Calculated properties

Calculations on a Cl atom (bonded to Mo; one of 2 alike) of intact adsorbed MoO2Cl2 on F/a-HfO2 at 6.7 F atoms nm⁻² (coverage 0.84 per nm²) with r²SCAN ΔSCF on r²SCAN+rVV10 geometries (remark: its lab check passed, but had no case like this; one small patch, and a learned potential made the glass; the surface is metastable, as it has a lower form; at best metastable, as a reacted form is lower; less sure, as electrons probably drifted into a level that the hole pulls down) yield a Cl 2p3/2 binding energy (referenced to the vacuum level of the adsorbate-free surface, calibrated to one measured line) of 205.99 eV.
Calculations on a Cl atom (in Cl2Nb; bonded to Nb, and to Mo of the surface; one of 2 alike) of reacted NbCl5 (split into Cl2Nb (on Mo) and 3 × Cl (on Mo)) on clean Mo(110) (coverage 0.89 per nm²) with r²SCAN ΔSCF on r²SCAN+rVV10 geometries (remark: its lab check passed, but had no case like this; other products may be lower) yield a binding energy of the Cl 2p3/2 photoemission line (zero at the Fermi level, calibrated using one measured line) of 199.01 eV.
Calculations on a Cl atom (in Cl3Si; bonded to Si) of the adsorbed product of the step SiCl4 → SiCl3* + Cl* on clean Co(0001) (coverage 1.19 per nm²) with PBEsol ΔSCF on r²SCAN+rVV10 geometries (remark: its lab check passed, but had no case like this; the product may have lower forms) yield a binding energy of the Cl 2p3/2 photoemission line (zero at the Fermi level, calibrated using one measured line) of 198.89 eV.
With r²SCAN ΔSCF on r²SCAN+rVV10 geometries, we obtain for a Cl atom (bonded to Si, and to Al of the surface) of intact adsorbed SiHCl3 on F/a-Al2O3 at 7.2 F atoms nm⁻² (coverage 0.90 per nm²) (remark: its lab check passed, but had no case like this; one small patch, and a learned potential made the glass; the surface is metastable, as it has a lower form; at best metastable, as a reacted form is lower) a Cl 2p3/2 binding energy (referenced to the vacuum level of the adsorbate-free surface, calibrated to one measured line) of 207.02 eV.